Computed values

With ωB97M-V//r2SCAN+rVV10, we obtain for CO₂ on mono-Cl-terminated Si(100)-(2×1), both dimer atoms carrying one Cl each (coverage 0.85 per nm², intact) (remark: not checked against measurements) an energy of adsorption, negative when adsorption is favorable of -0.15 eV. Calculations on a 3-layer stack of InSe in AbbA BccB CbbC stacking (sites lettered from the bottom, anions in capitals) with HSE06 on r2SCAN+rVV10 geometries (remark: not checked against measurements) yield a layer-projected weight of the conduction band minimum (CBM) on layer 2 from the bottom of 42 % and a layer-projected weight of the conduction band minimum (CBM) on layer 3 from the bottom of 30 %. With HISS, we obtain for Ir on Ga's site in CuAu-I ordered InGaAs2 (P-4m2) (net spin 1 μB at charge +1 and 2 μB at charge 0) (remark: the spin is unsure; from an extrapolated curve; such barriers missed their lab check, and real ones can be far lower) an E_b,n (classical, CC diagram, q = +1 before capture) of 0.19 eV and a hole capture barrier E_b (classical, CCD, initial charge state q = 0) of 0.07 eV. With TASK on r2SCAN geometries, we obtain for Sb-substituted SiGe (F-43m, Ge-site dopant fraction 6.25%, dopant concentration 1.5×10²¹ cm⁻³) (ordered alloy, periodic array of neutral dopants, at the undoped r2SCAN lattice, no spin-orbit coupling) (remark: the same calculation in HSE06 missed its lab check) a theoretical bandgap shift of the undoped host with the same number of added electrons and a uniform compensating background of -0.048 eV.